Simulation summary

Crystal & Symmetry & System & Functional & Remark & Result \\
\hline
aluminum & Fm$\bar{3}$m & S occupying an off-center position inside the Al vacancy, 108-site supercell & r2SCAN & - & second principal value P$_{2}$ of the elastic dipole tensor 4.2 eV; largest eigenvalue of the elastic dipole tensor 4.3 eV \\
the reaction Zn(C2H5)2* + MoO2F2* → Zn(C2H5)2F* + MoO2F* on Mo(110) & - & - & harmonic transition-state theory on optB88-vdW//rev-vdW-DF2 & the same calculation in rev-vdW-DF2 missed its lab check on barriers; a lower path, on which other bonds change too, may exist; only an estimate, as no saddle converged & log10(k$_{f}$/s⁻¹) at 200 °C, per site at unit coverages 6.9; log10(k$_{f}$/s⁻¹) at 300 °C, per site at unit coverages 8.1; log10(k$_{f}$/s⁻¹) at 400 °C, per site at unit coverages 9.0 \\
(021) twinning interface in monoclinic HfO$_{2}$ & - & - & HSE06 & not checked against measurements & work of separation, W$_{sep}$ 2.12 J m⁻² \\
bond cleavage in MoO$_{2}$(NH$_{2}$)Cl* yielding MoO$_{2}$(NH)Cl* and H* on the Mo/N-terminated (001) facet of β-phase Mo$_{2}$N & - & - & harmonic transition-state theory on RPBE//rev-vdW-DF2 & the program warned about an electronic state & log10 k$_{b}$ (s⁻¹ per site, unit coverages) at 300 °C 3.7 \\
nickel monoaluminide & Pm$\bar{3}$m & B incorporated on the Ni sublattice (BNi) & PBEsol + defect scattering theory & not checked against measurements & dρ_0/dc (c → 0) 5.06 μΩ cm per at.% \\
Si2H6 adsorbed on Si(100)-(2×1), with one Cl on each dimer atom & - & coverage 0.85 per nm², reacted: split into SiH3Cl (with Cl from the surface, unbound) and SiH3 (on Si), 1 Si-Si bond opened & RPBE-D3//r²SCAN+rVV10 & not checked against measurements; other products may be lower & reaction energy for chemisorption from the gas, with reaction at the surface (negative = exothermic) -0.42 eV \\
the reaction Ru(EtCp)2* → Ru(cyclo[C(CH2CH2)CHCHCHCH])(EtCp)* + H* on Ru(10-11) & - & - & harmonic transition-state theory on rev-vdW-DF2 & this method missed its lab check on barriers & log10 of the rate constant of the forward reaction in s⁻¹ at 200 °C 5.6; log10 of the rate constant of the forward reaction in s⁻¹ at 300 °C 6.7; log10 of the rate constant of the forward reaction in s⁻¹ at 400 °C 7.5; log10 k$_{b}$ (s⁻¹ per site, unit coverages) at 300 °C -16.1; log10 of the probability of reaction per surface impingement from the gas at 300 °C 0.0 \\
polar orthorhombic (Pca21) ZrO2 with Sr on 3.12% of the cation sites and compensating vacancies on 1.56% of the O sites & - & (111) film at -3% biaxial strain, one quasi-random Zr31SrO63 cell, uniform polarization reversal with oxygen crossing the cation planes, through Pbcm & r²SCAN+rVV10 & - & transition-state volume per cation 32.52 Å³; theoretical VBM–CBM gap (at the transition state) 3.78 eV \\
a-SiO$_{2}$ with an OH site density of 4.1 sites/nm² & - & full inhibitor layer of trimethoxy(phenyl)silane (bound by SiPh(OMe)3 + H* → SiC8H11O2* + CH4O), 1.45 nm² cell, 2.1 molecules per nm² & r²SCAN+rVV10 & one patch of a glass that a learned potential made; the slab has a lower form; this layer may not form & ⟨d(Si–O)⟩ for bonds to the surface 1.64 Å; mean q$_{B}$ of the largest adsorbed fragment of each molecule 0.86 e; shift in the slab cell's dipole moment on inhibitor coverage, relative to the uninhibited surface (positive end towards vacuum counted as positive) 0.62 e Å \\
HfF$_{4}$(100) facet & - & reaction Hf(OCH3)2* + F* + CH3OH(g) → Hf(OCH3)3* + HF(g) at a top Hf atom (originally bonded to 6 F), 1.52 nm² cell & ωB97M-V//r²SCAN+rVV10 & not checked against measurements; a state may be metastable & ΔE$_{rxn}$ for the ligand-uptake step 0.37 eV \\
interstitial S inside the layer in free-standing monolayer MoS2 (2H) under 2% biaxial compression & - & - & HSE06 & the same atoms are lower as another defect; such values missed their lab check & (+2/+1) CTL above the VBM -0.33 eV; (+2/+1) CTL below the CBM 2.83 eV; defect level ε(+2/+1) with respect to the vacuum level -6.61 eV; (+1/0) CTL above the VBM 0.97 eV; (+1/0) CTL below the CBM 1.53 eV; defect level ε(+1/0) with respect to the vacuum level -5.31 eV \\
breaking of the silicon-silicon bond in Si(SiH$_{3}$)$_{2}$(OH)-SiH$_{3}$ (a molecular model of silicon) by NH$_{3}$ under aqueous conditions & - & 3 further explicit waters, etchant at 1 mol/L, direct path with no adduct & DLPNO-CCSD(T)/CBS//B3LYP-D4 plus ωB97M-V/SMD solvation & this method missed its lab check & relative Gibbs energy of the pre-reactive complex (25 °C, separated reactants as zero) 21.8 kJ/mol; ΔG(TS1) vs. separated reactants (Si-N forms, Si-Si breaks, 25 °C) 133.5 kJ/mol; intermediate free energy referenced to the free reactants (bond broken, entering group bonded to the centre, 25 °C) 118.0 kJ/mol; Gibbs free energy of the second transition state (H transfer) relative to the separated reactants at 25 °C 117.3 kJ/mol; free energy of the product complex with respect to the isolated reactants at 25 °C -23.6 kJ/mol \\
amorphous indium gallium zinc oxide with an atomic ratio of In:Ga:Zn = 3:1:1 & - & O atom (bonded to 2 In and 1 Zn; 3.77 Å from the defect) at an O vacancy (charge 0; the missing O was bonded to 2 In and 1 Zn; nearest metals In at 1.3 Å, In at 2.2 Å, Zn at 2.8 Å, Ga at 3.2 Å and In at 3.5 Å) & r2SCAN & such values missed their lab check; a learned potential made the glass; includes a lasting rearrangement of the glass & ¹⁷O quadrupolar coupling constant C_Q 4.34 MHz; electric field gradient asymmetry parameter 0.45 \\
1H-WS$_{2}$ monolayer, free-standing, with one top-side S point vacancy and one Ag atom & - & at the transition state for passing through & r²SCAN+rVV10 & - & deformation energy of the sheet 7.31 eV \\
β-silicon nitride & P6$_{3}$/m & defect pair of B incorporated on the Si sublattice and C incorporated on the N sublattice (BSi–CN), charge +1, C1 symmetry & RPBE at r²SCAN's lattice & - & average distance between the defect B atom and 3 neighboring N atoms 1.488 Å; C-N bond distance at the defect site 1.550 Å \\
pristine W(110) & - & reaction HfI4 → HfI3* + I*, 1.13 nm² cell, gas at 10 Pa & transition-state theory on r²SCAN+rVV10 & this method missed its lab check on sticking probabilities; other bonds change too & log10 of the backward rate constant (s⁻¹) at 250 °C 9.4 \\
gas-phase reaction [Ti(NMe2)4]2 → 2 Ti(NMe2)4 & - & - & ωB97M-V//PBE0-D3(BJ) & not checked against measurements; the dimer is a loose pair & heat of dissociation at 298 K 27.1 kJ/mol; reaction free energy at 298 K and 1 bar -30 kJ/mol; reaction free energy at 500 K and 1 bar -72 kJ/mol; reaction free energy at 700 K and 1 bar -114 kJ/mol \\
Ta2N & P-31m & Ag on N's site, the lowest of the inequivalent sites & r2SCAN & - & net Bader charge of silver -1.43 e; magnetic moment on the Ag atom 0.0 μ_B; defect relaxation volume 21.5 Å³; minimum Ag-Ta distance 2.50 Å; minimum Ag-N distance 3.15 Å \\
adlayer of cod on Al-terminated θ-CuAl2(001) & - & 1.83 nm² cell, cod: 1,5-cyclooctadiene & RPBE//rev-vdW-DF2 & not checked against measurements; the surface itself rearranges; a forced packing, past saturation & average E$_{ads}$ at 3.8 adsorbates/nm², negative for exothermic adsorption 1.16 eV \\
Ru_W substitutional defect in amorphous W$_{4}$N & - & mean over sites & RPBE on r²SCAN geometries & not checked against measurements; a learned potential made the glass & formation energy of the substitutional atom, bulk Ru and W references -0.12 eV \\
t-phase Hf$_{0.5}$Zr$_{0.5}$O$_{2}$ (P42/nmc) with 12.5% Gd (cation-site basis) and 3.12% compensating O vacancies (O-site basis) & - & stress-free, one quasi-random Hf14Zr14Gd4O62 cell & r²SCAN+rVV10 & the tetragonal cell is distorted, and is tetragonal only on average; nearer to cubic than to tetragonal & ECN(Gd) 7.5; average bond length l$_{av}$ of Gd 2.348 Å; ECN(Hf) 6.7; average bond length l$_{av}$ of Hf 2.133 Å; ECN(Zr) 7.0; average bond length l$_{av}$ of Zr 2.167 Å \\
I loss from SiH$_{2}$I$_{2}$* to give SiH$_{2}$I* and I* on the Si-terminated (10$\bar{1}$1) facet of hexagonal-phase MoSi$_{2}$ & - & - & harmonic transition-state theory on r²SCAN+rVV10//rev-vdW-DF2 & the same calculation in rev-vdW-DF2 missed its lab check on barriers; the surface itself rearranges & log10 of the rate constant of the forward reaction in s⁻¹ at 200 °C 8.8; log10 of the rate constant of the forward reaction in s⁻¹ at 300 °C 9.4; log10 of the rate constant of the forward reaction in s⁻¹ at 400 °C 9.9; log10 k$_{b}$ (s⁻¹ per site, unit coverages) at 300 °C -4.1; log10 of the probability of reaction per surface impingement from the gas at 300 °C -2.2 \\
thermal ALD of NiSi on Ni/Si-terminated NiSi(111) from Ni(Me-amd)2, then SiH2I2 & - & doses: 10 Pa for 2 s then 100 Pa for 10 s, with 5 s purges, Me-amd: N,N'-dimethylacetamidinate & a mean-field microkinetic model on optB88-vdW//rev-vdW-DF2 (worse than guessing on published processes) & this model missed its lab check; growth from the precursor alone may be false; the precursor already loosens a ligand as it lands; the model has no sink for the precursor's carbon, so any that stays limits growth; some by-products' volatility is assumed; unlimited, CVD-like growth from an endless supply of gas, off the film's composition, with solid C favoured & net growth per cycle (GPC) of Ni at 300 °C 50 atoms/nm²; net growth per cycle (GPC) of Si at 300 °C 2.1 atoms/nm² \\
gas-phase dissociative ionization e⁻ + TeMe(SMe) → Te(SMe) + CH3⁺ + 2 e⁻ & - & - & r²SCAN-D4//ωB97X-D3(BJ) & not checked against measurements & thermodynamic threshold energy at 0 K 12.04 eV \\
bare Rh(111) surface & - & N atom (bonded to 2 H and N, and to Rh of the surface; one of 2 alike) of intact adsorbed N2H4, coverage 1.01 per nm² & r²SCAN on r²SCAN+rVV10 geometries & - & initial-state Bader charge of N (no core hole) -0.79 e; q$_{Bader}$(N) with the core hole (hole charge included) -1.00 e; core-hole-induced increase in the adsorbate's Bader electron count (overestimates CT) 0.69 \\
fluorinated bixbyite In2O3(111), with 3.4 F per nm² & - & reaction In* + F* + H2(g) → InH* + HF(g) at a top In atom (originally bonded to 3 O and 3 F), 1.78 nm² cell & ωB97M-V//r²SCAN+rVV10 & not checked against measurements; a state may be metastable & ΔE$_{rxn}$ for the ligand-uptake step 1.60 eV \\
gaseous SeH(NH2) & - & - & PBE0-D3(BJ) & - & μ 1.78 D; highest occupied molecular orbital (HOMO) energy -6.77 eV; theoretical H-L gap 6.01 eV; zero-point energy (ZPE) 89.1 kJ/mol; S°_298 260 J/(mol K); ω of the strongest IR band (harmonic) 588 cm⁻¹ \\
one F atom replacing one O atom in a-InGaZnO$_{4}$ & - & at an O site originally bonded to Ga at 1.84 Å, Zn at 1.96 Å, In at 2.19 Å & r2SCAN & a learned potential made the glass; not checked against measurements; one site in one model; in a larger cell the conduction band may take its electrons & (+1/-1) CTL below the CBM -1.37 eV \\
ruthenium aluminide & Pm$\bar{3}$m & Mo incorporated on the Ru sublattice (MoRu) & optB86b-vdW on r²SCAN geometries & not checked against measurements & solution energy of Mo relative to bulk Mo and bulk Ru 1.19 eV \\
non-crystalline In-Zn oxide of metal composition In:Zn = 5:1 & - & O atom (of a hydroxyl; neighbours Zn at 2.03 Å (which has 5 O), In at 2.15 Å (5 O), In at 2.30 Å (6 O); H at 0.966 Å; 0.97 Å from the defect) at an O vacancy holding two H (charge +2; as one H on metal and a hydroxyl; the missing O was bonded to 4 In and 1 Zn; nearest metals Zn at 2.0 Å, In at 2.3 Å, In at 2.6 Å, In at 2.7 Å and In at 2.8 Å) & r2SCAN & such values missed their lab check; a learned potential made the glass & ¹⁷O quadrupolar coupling constant C_Q -6.18 MHz; electric field gradient asymmetry parameter 0.40 \\
Rh lattice-matched in-plane to an Hf(0001) substrate & - & - & RPBE & the same calculation in r2SCAN+rVV10 missed its lab check on wetting; the slab's magnetism may be an artefact & ΔE$_{f}$ (ML 1) per atom vs. unstrained bulk metal, negative for wetting -1.00 eV; formation energy per atom of monolayer 2 relative to the unstrained bulk metal 1.33 eV; formation energy per atom of monolayer 3 relative to the unstrained bulk metal 0.37 eV; difference in surface energy between the 1 ML-covered and clean substrate, film atoms referenced to the bulk metal -1.76 J m⁻²; −E$_{ads}$ per atom for the first monolayer, relative to free atoms (positive = bound) 5.98 eV; overlayer-to-subsurface energy difference per atom, E$_{sub}$ − E$_{surf}$, for the first ML capped by one substrate layer 0.03 eV \\
single H substituting for one O in amorphous In–Zn oxide of composition In:Zn = 2:1 & - & Fermi level at the conduction band minimum, against ½O2 and ½H2 & HSE06 & a learned potential made the glass; not checked against measurements; some of its traps are shallow in r2SCAN, and may ionise in a larger cell & standard deviation of the site-dependent formation energy for the charge state q = -1 0.71 eV \\